formula; space group; case; measured; method; remark; result
L12 LaPd3; -; (111) surface plane, d_slab = 9.8 Å; -; GGA-PBE; -; surface energy per unit area 1.08 J/m2
chalcopyrite BeSnP2; -; (110) surface plane, d_slab = 3.8 Å; -; GGA-PBEsol; -; valence band maximum below the vacuum level 5.45 eV
Sn3S2Te3Se; -; sheet; -; SCAN; doubtful: it includes the strain energy of another functional's geometry; heat of formation -0.18 eV atom⁻¹
antimony selenide (Sb2Se3); Pnma; sheet, 2 ML; Sb2Se3 (Pnma): electron affinity 4.15 eV; HSE; -; conduction band minimum below the vacuum level 4.11 eV
MnFeNi2; P4mm; -; -; PET-OMat-S (machine-learned potential); -; minimum optical phonon frequency ω_min at the Γ point (imaginary modes negative) 138.1 cm^-1
SnPb3Ge4Si4; P1; -; -; GGA-PBEsol; -; volume 26.0 Å^3/atom
GeSiN2O; Cm; (010) surface plane, d_slab = 4.5 Å; -; HSE03; -; calculated band gap 1.48 eV
In4Al3GaSe4Te4; -; sheet; -; GGA-PBE; doubtful; valence band maximum below the vacuum level 5.00 eV
Mg2Si; Fm-3m; neutral Mg-on-Si antisite, 24-atom cell; -; GGA-PBEsol; doubtful; "net spin magnetisation per cell 0.144 Bohr magnetons; largest on-site spin moment 0.006 Bohr magnetons"
KFeCl3; Pnma; (001) surface plane, d_slab = 7.1 Å; -; LDA; -; largest on-site spin moment 3.455 Bohr magnetons
InGaPAs; P3m1; (11-20) surface plane, d_slab = 8.1 Å; -; HSEsol; -; calculated band gap 2.07 eV
Ga2AlP3; I-4m2; (100) surface plane, d_slab = 7.7 Å; -; GGA-PBE; -; valence band maximum below the vacuum level 5.50 eV